Computed values

At the r²SCAN level, Zr4PdAu (space group P4/mmm) shows a mean atomic volume of 20.6 Å^3/atom. At the rev-vdW-DF2 level, the (1 0 0) facet of CsRbPdSe2 (space group Imm2) (11.5 Å film) shows an E_vac − E_CBM of 2.65 eV. At the DFT-LDA level, the (1 0 0) facet of Ca3HfZr2N6 (space group C2/m) (7.0 Å film) shows an ionization potential of 3.51 eV. According to r²SCAN, substitutional C on the Ge site (CGe) in GeSi5 (space group P2) (1 in 8) has a substitutional energy of 1.22 eV. According to GGA-PBEsol, Ba2Pd6CuP (space group R-3m) has an elastic stiffness c33 of 133.6 GPa, an elastic stiffness c44 of 26.42 GPa, a Hill-averaged Poisson ratio of 0.366, a longitudinal wave speed c_L in a polycrystal of 4.068 km s⁻¹, a polycrystalline transverse sound velocity of 1.869 km s⁻¹ and a Debye temperature from elastic constants of 231.1 K. At the TM level, the (10-11) facet of In3Se2 (space group R-3m) (7.0 Å film) (remark: doubtful: it includes the strain energy of another functional's geometry) shows a surface energy per unit area of 0.59 J/m2. According to r²SCAN+SOC, Ti2NbRu3 (space group P4/mmm) (remark: doubtful: it includes the strain energy of another functional's geometry) has an enthalpy of formation of -0.65 eV per atom. According to HSE, substitutional Ir on the Rh site (IrRh) (14-fold site) in Rh3Ga4 (space group R-3m) (1 in 12) has a substitutional energy of 0.71 eV.